Nb6Si2O11 in P-3m1, no. 164 | r2SCAN | centre of gravity of the occupied O p-orbital PDOS: -6.75 eV
AlRh4Mn2Si in P4/mmm, no. 123 | PBE | formation energy from the elements: -0.64 eV atom⁻¹
MgCoCrO4 in Imma | r2SCAN+U | maximum atomic magnetic moment μ_max: 2.42 μ_B | μ0M: 0.00 T | magnetic energy difference ΔE = E_other − EFM (lowest-energy other order): -13.8 meV per magnetic atom
RuKO3 in Cmcm, no. 63 | PBE | volume per atom: 13.8 Å3/atom
ordered Mg2.5Zn0.5As2 in Pm, no. 6 | r2SCAN+rVV10 | ρ_calc: 3.95 g/cc | E_hull (compound itself excluded from the hull): 15 meV atom⁻¹ | cohesive energy Ec: 2.98 eV atom⁻¹
NiBe in Fd-3m | r2SCAN | ρ_calc: 6.12 g/cc | E_hull (compound itself excluded from the hull): 275 meV atom⁻¹ | cohesive energy Ec: 4.41 eV atom⁻¹ | total DOS at the Fermi energy: 0.49 per eV per atom [experiment: NiBe (Pm-3m): density 6.252 g/cm³ (X-ray density)]
AuLuSe2 in P2/c, no. 13 | HSE06 | theoretical Eg (direct): 2.36 eV
KSbF6 in R-3 | PBE0 | theoretical band gap: 8.42 eV
PdNiAg2F6 in R-3, no. 148 | r2SCAN+U | net magnetic moment μ: 0.00 μ_B/atom
FeTl2NaF6 in Fm-3m, no. 225 | r2SCAN+U | net magnetic moment μ: 0.00 μ_B/atom
Hg3Tl2Se3S in P-1, no. 2 | r2SCAN+rVV10 | formation energy from the elements: -0.33 eV atom⁻¹
NbCo2Zn in Fm-3m | r2SCAN | theoretical band gap: 0.00 eV
MoKP2Se7 in C2, no. 5 | r2SCAN | theoretical Eg (direct): 1.16 eV
Bi2Ca4O7 in P2, no. 3 | r2SCAN | net magnetic moment μ: 0.00 μ_B/atom
ordered Hg0.5Cd0.5Te in Pmc21, no. 26 | r2SCAN+rVV10 | net magnetic moment μ: 0.00 μ_B/atom
FeMnB in Fmmm, no. 69 | r2SCAN | ρ_calc: 7.22 g/cc | E_hull (compound itself excluded from the hull): 91 meV atom⁻¹ | cohesive energy Ec: 4.92 eV atom⁻¹ | total DOS at the Fermi energy: 0.75 per eV per atom
SrGeB2Se6 in P1, no. 1 | HSEsol | theoretical band gap: 2.58 eV
Li5Tc3O13 in P63 | r2SCAN | O Bader charge: -0.95 e
InBF4 in I-42m, start: r²SCAN | G0W0 from r2SCAN | minimum direct G0W0 band gap (r2SCAN starting point): 7.79 eV | offset of the smallest direct gap above the band gap in G0W0 starting from r2SCAN: 0.11 eV
BaH3BO4 in P21, no. 4 | r2SCAN+rVV10 | bulk modulus B: 62 GPa
HgAs2O6 in P-31m, no. 162 | PBE | net magnetic moment μ: 0.00 μ_B/atom
ReAgBa2O6 in C2/m, no. 12 | r2SCAN | ρ_calc: 7.34 g/cc | cohesive energy Ec: 5.36 eV atom⁻¹
CoCs2SiO4 in Cmc21, no. 36 | r2SCAN+U | ρ_calc: 4.66 g/cc | E_hull (compound itself excluded from the hull): -28 meV atom⁻¹
Ti3Li4O8 in F222, no. 22 | r2SCAN+U | net magnetic moment μ: 0.00 μ_B/atom